sinoite (Si₂ON₂), point defect Al_Si by DD-RSH-CAM → shortest Al–O separation, defect charge +1 1.65 Å, Al off-site displacement, q = +1 0.16 Å, shortest Al–O separation, defect charge 0 1.68 Å, Al off-site displacement, q = 0 0.17 Å, shortest Al–O separation, defect charge -1 1.71 Å, Al off-site displacement, q = -1 0.06 Å
rhombohedral zinc indium gallium oxide ZnInGaO₄ [R3m], point defect Al_In by DD-RSH-CAM (remark: this charge state isn't settled) → shortest Al–O separation, defect charge +2 1.82 Å, Al off-site displacement, q = +2 0.29 Å, shortest Al–O separation, defect charge 0 1.98 Å, Al off-site displacement, q = 0 0.01 Å
cubic dysprosium oxide Dy₂O₃ [Ia3̄], point defect Al_Dy, Wyckoff 8a site, 6-fold coordinated by O, mean neighbour distance 2.28 Å by r2SCAN → shortest Al–O separation, defect charge +3 1.77 Å, Al off-site displacement, q = +3 0.63 Å, shortest Al–O separation, defect charge +1 1.93 Å, Al off-site displacement, q = +1 0.14 Å
rhombohedral lead zirconium titanium oxide Pb₂ZrTiO₆ [R3m], point defect Al_Zr by r2SCAN → shortest Al–O separation, defect charge +1 1.80 Å, Al off-site displacement, q = +1 0.40 Å, shortest Al–O separation, defect charge -1 1.87 Å, Al off-site displacement, q = -1 0.16 Å
bixbyite Sc₂O₃, point defect Al_Sc, Wyckoff 8a site, 6-fold coordinated by O, mean neighbour distance 2.12 Å by HSE06 → shortest Al–O separation, defect charge +2 1.82 Å, Al off-site displacement, q = +2 0.32 Å
ceria (CeO₂) [Fm3̄m], point defect Al_Ce by r2SCAN → shortest Al–O separation, defect charge +3 1.83 Å, Al off-site displacement, q = +3 0.95 Å, shortest Al–O separation, defect charge +2 1.84 Å, Al off-site displacement, q = +2 0.87 Å, shortest Al–O separation, defect charge +1 1.89 Å, Al off-site displacement, q = +1 0.75 Å
HfZrO4 [P21], interstitial Al, an ordered alloy by DD-RSH-CAM → shortest Al–O separation, defect charge +3 1.80 Å, shortest Al–O separation, defect charge +2 1.82 Å, shortest Al–O separation, defect charge 0 1.81 Å, shortest Al–O separation, defect charge -1 1.82 Å
tetragonal zirconium oxide ZrO₂ [P4₂/nmc], point defect Alᵢ by r2SCAN → shortest Al–O separation, defect charge +3 1.85 Å, shortest Al–O separation, defect charge +2 1.83 Å, shortest Al–O separation, defect charge +1 1.80 Å
ordered inverse spinel Zn₂SnO₄ [P4₁22], point defect Alᵢ by r2SCAN (remark: the guest may have taken a host atom's site) → shortest Al–O separation, defect charge +3 1.89 Å
polar orthorhombic HfO₂ [Pca2₁], point defect Alᵢ by r2SCAN → shortest Al–O separation, defect charge +3 1.81 Å, shortest Al–O separation, defect charge +1 1.80 Å, shortest Al–O separation, defect charge -1 1.83 Å
orthorhombic PbZrO₃, point defect Al_Pb, Wyckoff position 4h, coordinated by 8 O at 2.73 Å on average by DD-RSH-CAM → shortest Al–O separation, defect charge +1 1.81 Å, Al off-site displacement, q = +1 0.58 Å, shortest Al–O separation, defect charge -1 1.87 Å, Al off-site displacement, q = -1 0.98 Å
cubic In₂O₃, point defect Al_In, Wyckoff 8a site, 6-fold coordinated by O, mean neighbour distance 2.18 Å by HSE06 → shortest Al–O separation, defect charge +2 1.85 Å, Al off-site displacement, q = +2 0.22 Å, shortest Al–O separation, defect charge 0 1.99 Å, Al off-site displacement, q = 0 0.00 Å